TaMoSe4 (P-6m2), neutral Se_Mo, 24-atom cell, from the pure elements by r2SCAN (remark: doubtful: it includes the strain energy of another functional's geometry) → defect formation energy 5.18 eV
low cristobalite (silica), neutral V_Si, 24-atom cell, Si-rich by PET-OMat-S (machine-learned potential) → defect formation energy 15.88 eV
BaPdF4 (I4/mcm), neutral Ba vacancy, 24-atom cell, from the pure elements by PW91 → defect formation energy 10.68 eV
In2Ga3AlP6 (P1), neutral V_In (site 2 of 2), 24-atom cell, from the pure elements by PBE (remark: doubtful) → defect formation energy 3.80 eV
GeSi5N8 (R-3m), neutral N interstitial, 28-atom cell, from the pure elements by PBEsol → defect formation energy 5.32 eV
RuNiAl2 (P4/mmm), neutral Ni_Al, 32-atom cell, from the pure elements by MACE-MPA-0 (machine-learned potential) → defect formation energy 1.77 eV
Al4AsSb2P (Pm), neutral V_P, 32-atom cell, from the pure elements by PET-OMAD-S (machine-learned potential) → defect formation energy 3.42 eV
Ge3Si (P-1), neutral Ge_i, 32-atom cell, Ge-rich by LDA (remark: doubtful) → defect formation energy 3.40 eV
KLiAgI3 (Pmm2), neutral V_Li, 24-atom cell, from the pure elements by PBE (remark: doubtful: it includes the strain energy of another functional's geometry) → defect formation energy 2.79 eV
LiCu2P2 (I4/mmm), neutral P_Li, 25-atom cell, from the pure elements by PBE → defect formation energy 3.22 eV
MgCd2Zn3O6 (C2), neutral V_Zn (site 1 of 2), 36-atom cell, from the pure elements by PET-OMat-S (machine-learned potential) → defect formation energy 5.46 eV
Cd3S2Se (P3m1), neutral V_S (site 2 of 2), 24-atom cell, from the pure elements by MACE-MPA-0 (machine-learned potential) → defect formation energy 2.59 eV